Calculated properties

Q: What does HSE06 give for ZnCo3(11-20) [R-3m, rhombohedral] (film 3.8 angstroms in thickness)?
A: The net magnetic moment μ is 1.44 μB per atom.

Q: What does PBEsol give for Cu5Ru [Pm, monoclinic]?
A: The electronic density of states near the Fermi level (within about 0.4 eV) is 0.527 states/eV per atom, the G_VRH is 63.94 GPa, the isotropic Young's modulus in the Voigt–Reuss–Hill (VRH) scheme is 172.5 GPa, the Poisson's ratio νH in the Hill approximation is 0.349, the polycrystalline P-wave velocity is 5.297 km s⁻¹ and the transverse wave speed cT in a polycrystalline solid is 2.550 km s⁻¹.

Q: What does LDA give for Al5Mn(10-10) [P-62m, hexagonal] (film 12.1 angstroms in thickness)?
A: The workfunction is 3.93 eV.

Task: estimate the r2SCAN result for RhCr(110) [P4/mmm, tetragonal] (film 11.1 angstroms in thickness) (remark: doubtful: the reference from which the result counts may be unsound).
Answer: specific surface energy 1.48 J m-2

Q: What does LDA give for a 2D slab of Pt2SnO6?
A: The IP is 7.27 eV.

Task: estimate the PET-MAD-S 1.6 (machine-learned potential) result for Al3Ga2Zr [C2/c, monoclinic] (remark: without LO-TO splitting).
Answer: ω_max(Γ) 333 cm-1

Q: What does r2SCAN give for Ir substituting for Co (site 1 of 3) in Co3Cu2Al2 [R3m] (8.33% Ir)?
A: The a-axis length is 2.630 Å, the length of lattice vector c is 43.33 Å, the average bond length at the dopant site (12 nearest neighbors) is 2.590 Å and the volumetric strain based on volume per atom is 1.285 %.

Q: What does SevenNet-l3i5 (machine-learned potential) give for IrFe3(0001) [R-3m, rhombohedral] (film 5.1 angstroms in thickness)?
A: The specific surface energy is 2.13 J m-2.

Task: estimate the ωB97X result for Ga substituting for B (4-fold site) in KB3H8 [P21/m] (1 in 12).
Answer: calculated maximum gap around the Fermi energy 11.88 eV and calculated occupied-unoccupied gap 11.88 eV

Q: What does BEEF-vdW give for a tantalum substitutional on scandium in Pt9Sc2Y [P4/mmm, tetragonal] (1 out of 4)?
A: The electronic density of states near the Fermi level (within about 0.4 eV) is 0.547 states/eV per atom.

Q: What does PBEsol give for a nickel substitutional on gold in GaAu [Pnma, orthorhombic] (1 out of 16)?
A: The substitution energy is -0.12 eV.

Q: What does rVV10 give for a neutral Pt vacancy (site 3 of 4) in Pt4SSe4Te3 [Pm] (24-atom cell) (remark: doubtful: this method may have relaxed the cell to another structure than the given one)?
A: The electronic density of states near the Fermi level (within about 0.4 eV) is 0.435 states/eV per atom.

Q: What does MACE-MPA-0 (machine-learned potential) give for Cu5AuPt6 [Immm, orthorhombic]?
A: The cell volume per atom is 14.4 Å^3/atom.

Q: What does r2SCAN give for the neutral hydrogen interstitial in Sn2Ge3SiN8 [R3m, rhombohedral] (simulation box of 28 atoms)?
A: The calculated maximum gap around the Fermi energy is 1.894 eV and the calculated occupied-unoccupied gap is 0.000 eV.

Task: estimate the r2SCAN+D3(BJ) result for 4Ha-NbSe2.
Answer: a-axis length 3.461 Å and length of lattice vector c 25.26 Å
Experimentally, it has a = 3.44, c = 25.24 Å (4Ha).

Q: What does PBEsol give for a neutral vacant palladium site in PdMnP [P4/nmm, tetragonal] (simulation box of 24 atoms)?
A: The electronic density of states near the Fermi level (within about 0.4 eV) is 0.539 states/eV per atom, the electron spin polarization in an energy window around EF is -29.12 %, the net spin magnetic moment per cell is 14.79 Bohr magnetons and the max. atomic spin moment ms is 1.878 Bohr magnetons.

Task: estimate the WC result for AgSr8(001) [I4/mmm, tetragonal] (film 8.8 angstroms in thickness) (remark: doubtful: it includes the strain energy of another functional's geometry).
Answer: specific surface energy 0.64 J m-2

Q: What does HLE16 give for a bismuth substitutional on titanium in TiK2S3 [C2/c, monoclinic] (1 out of 4) (remark: doubtful: the moment doesn't fit the electron count, so bands are partly filled on this k-mesh)?
A: The net spin magnetic moment per cell is 0.882 Bohr magnetons and the max. atomic spin moment ms is 0.113 Bohr magnetons.

Task: estimate the v2-sregTM result for TlAg2AsS4(001) [I222, orthorhombic] (film 12.1 angstroms in thickness).
Answer: IP 5.35 eV

Q: What does MS0 give for a neutral Ti vacancy in Ti2FeIr [P4/mmm] (32-atom cell)?
A: The electronic density of states near the Fermi level (within about 0.4 eV) is 0.507 states/eV per atom, the electron spin polarization in an energy window around EF is 39.92 %, the net spin magnetic moment per cell is 3.202 Bohr magnetons and the max. atomic spin moment ms is 1.039 Bohr magnetons.

Q: What does r2SCAN give for Sr2H3B5O11 [C2, monoclinic]?
A: The calculated maximum gap around the Fermi energy is 6.177 eV and the calculated occupied-unoccupied gap is 6.177 eV.

Q: What does MACE-MPA-0 (machine-learned potential) give for a neutral vacant sulfur site (site 3 of 8) in Pt2Sn3S8Se2 [P3m1, trigonal] (60-atom supercell, referenced to the pure elements) (remark: doubtful: it includes the strain energy of another functional's geometry)?
A: The formation energy is 1.54 eV.

Q: What does HSE06 give for Al4CuIr2(0001) [R-3m, rhombohedral] (film 13.3 angstroms in thickness)?
A: The workfunction is 3.90 eV.

Q: What does LDA give for Ca2GeS4(001) [Fddd, orthorhombic] (film 11.3 angstroms in thickness) (remark: doubtful: it includes the strain energy of another functional's geometry)?
A: The specific surface energy is 0.50 J m-2.